First-principles data

Calculations on substitutional nitrogen on the sulfur site in a sheet of zirconium disulfide (1 in 24) with r2SCAN meta-GGA yield a lattice parameter along the a axis of 3.667 Å, an out-of-plane distance between the outermost atoms of 2.967 Å, an average nearest-neighbor distance at the 3-coordinate dopant site of 2.055 Å and a ΔA_atom/A_atom of -1.399 %.

Calculations on ordered Zr0.5Ti1.5Mn (P4/mmm, no. 123) with r2SCAN meta-GGA yield a lattice parameter along the a axis of 3.008 Å and a unit-cell parameter c of 10.25 Å.

With r2SCAN meta-GGA, we obtain for substitutional zinc on the platinum site (next to 4 Ag and 8 Pt) in AgPt6Zr (P4/mmm, no. 123) (8.33% Zn) a lattice parameter along the a axis of 4.013 Å, a unit-cell parameter c of 7.892 Å, an average nearest-neighbor distance at the 12-coordinate dopant site of 2.820 Å and a per-atom volume change ΔV/V_0 of -0.376 %.

Calculations on Mo7Ti (R-3m, no. 166) with r2SCAN meta-GGA yield a lattice parameter along the a axis of 8.898 Å and a unit-cell parameter c of 10.93 Å.

With r2SCAN meta-GGA, we obtain for substitutional hafnium on the titanium site in GePdTi (P-62m, no. 189) (16.7% Hf) a lattice parameter along the a axis of 6.624 Å, a unit-cell parameter c of 3.742 Å, an average nearest-neighbor distance at the 11-coordinate dopant site of 2.888 Å and a per-atom volume change ΔV/V_0 of 1.332 %.

Calculations on Pt3Au (Pmmm) with r2SCAN meta-GGA yield a lattice parameter along the a axis of 2.815 Å, a cell length b of 3.999 Å and a unit-cell parameter c of 5.618 Å.

With r2SCAN meta-GGA, we obtain for AgSe3Sn2Te (R-3m, no. 166) a lattice parameter along the a axis of 8.251 Å and a unit-cell parameter c of 20.01 Å.

With DFT (PBEsol), we obtain for a (110) thin film of Co2ScTi (about 8 Å thick) a lattice parameter along the a axis of 4.202 Å, a cell length b of 6.181 Å, an average nearest-neighbor distance of 2.457 Å and an out-of-plane distance between the outermost atoms of 6.781 Å.

With r2SCAN meta-GGA, we obtain for Ag substituting for Ni in ilmenite NiTiO3 (R-3) (1 in 8) (remark: not the ground state) a lattice parameter along the a axis of 5.053 Å, a unit-cell parameter c of 13.85 Å, an average nearest-neighbor distance at the 6-coordinate dopant site of 2.227 Å and a per-atom volume change ΔV/V_0 of 2.044 %.

Calculations on Zr2Nb2Pd (I4/mmm) with r2SCAN meta-GGA yield a lattice parameter along the a axis of 3.367 Å and a unit-cell parameter c of 16.79 Å.

With r2SCAN meta-GGA, we obtain for Ga7N2P2As3 (P1) a lattice parameter along the a axis of 3.748 Å, a cell length b of 6.427 Å and a unit-cell parameter c of 11.12 Å.

Calculations on CdGe2Mn3 (P6/mmm, no. 191) with r2SCAN meta-GGA yield a lattice parameter along the a axis of 5.651 Å, a unit-cell parameter c of 3.786 Å, a calculated density of 6.701 g/cc, an average nearest-neighbor distance of 2.553 Å and an average distance between Mn and its 10 nearest neighbours of 2.695 Å.

With r2SCAN meta-GGA, we obtain for substitutional mercury on the aluminum site in AlNbPd2 (P4/mmm, no. 123) (1 in 8) a lattice parameter along the a axis of 2.881 Å, a unit-cell parameter c of 7.391 Å, an average nearest-neighbor distance at the 12-coordinate dopant site of 2.770 Å and a per-atom volume change ΔV/V_0 of 1.607 %.

With r2SCAN meta-GGA, we obtain for NiTa (P63/mmc, no. 194) a lattice parameter along the a axis of 4.943 Å and a unit-cell parameter c of 7.972 Å.

Calculations on Zr substituting for Hf in Hf2Fe3Al (P63/mmc) (1 in 12) with DFT (PBEsol) yield a lattice parameter along the a axis of 4.952 Å, a unit-cell parameter c of 7.961 Å, an average nearest-neighbor distance at the 16-coordinate dopant site of 2.922 Å and a per-atom volume change ΔV/V_0 of 0.162 %.

Measurements on Ni3Al (Pm-3m) find a density of 7.5 g/cm³. With DFT (PBEsol), we obtain for D019 trinickel aluminide a lattice parameter along the a axis of 5.005 Å, a unit-cell parameter c of 4.025 Å, a calculated density of 7.724 g/cc, an average nearest-neighbor distance of 2.472 Å and a minimum interatomic distance of 2.466 Å.

With r2SCAN meta-GGA, we obtain for NbO4V (Pmma, no. 51) a lattice parameter along the a axis of 6.201 Å, a cell length b of 3.971 Å and a unit-cell parameter c of 8.595 Å.

With HSE06 hybrid DFT, we obtain for Te substituting for Br in H6AlO4Br (C2/c) (1 in 4) a lattice parameter along the a axis of 9.252 Å, a cell length b of 13.45 Å, a unit-cell parameter c of 5.200 Å, an average nearest-neighbor distance at the 6-coordinate dopant site of 2.538 Å and a per-atom volume change ΔV/V_0 of 2.425 %.

With r2SCAN meta-GGA, we obtain for substitutional silver on the copper site in CdCu2GeSe2Te2 (Fmm2, no. 42) (25% Ag) a lattice parameter along the a axis of 8.512 Å, a cell length b of 8.595 Å, a unit-cell parameter c of 11.64 Å, an average nearest-neighbor distance at the 4-coordinate dopant site of 2.677 Å and a per-atom volume change ΔV/V_0 of 3.120 %.

With r2SCAN meta-GGA, we obtain for C substituting for Si (next to 4 Mo, 2 Si and 4 Ti) in Ti4Mo2Si5 (C2/c) (1 in 20) a lattice parameter along the a axis of 9.164 Å, a cell length b of 16.40 Å, a unit-cell parameter c of 4.997 Å, an average nearest-neighbor distance at the 10-coordinate dopant site of 2.564 Å and a per-atom volume change ΔV/V_0 of -1.336 %.

With r2SCAN meta-GGA, we obtain for substitutional silicon on the nitrogen site (next to 3 Ga and 1 In) in ordered In0.5Ga1.5NAs (R3m, no. 160) (1 in 8) a lattice parameter along the a axis of 3.668 Å, a unit-cell parameter c of 37.81 Å, an average nearest-neighbor distance at the 4-coordinate dopant site of 2.405 Å and a per-atom volume change ΔV/V_0 of 2.890 %.

Calculations on Mg substituting for In (8-fold site) in La9Ru4In5 (I4/mmm) (1 in 10) with r2SCAN meta-GGA yield a lattice parameter along the a axis of 10.89 Å, a unit-cell parameter c of 8.385 Å, an average nearest-neighbor distance at the 8-coordinate dopant site of 3.487 Å and a per-atom volume change ΔV/V_0 of 0.191 %.

With HSE06 hybrid DFT, we obtain for Y4Zn2Ge2AsN7 (Cm) (close pair) a lattice parameter along the a axis of 10.94 Å, a cell length b of 14.23 Å, a unit-cell parameter c of 8.644 Å and a minimum distance between the two arsenic atoms of 3.459 Å.

Calculations on substitutional zirconium on the titanium site in Al4Ni2TiZn (I4/mmm, no. 139) (1 in 4) with r2SCAN meta-GGA yield a lattice parameter along the a axis of 3.934 Å, a unit-cell parameter c of 14.22 Å, an average nearest-neighbor distance at the 12-coordinate dopant site of 2.844 Å and a per-atom volume change ΔV/V_0 of 1.650 %.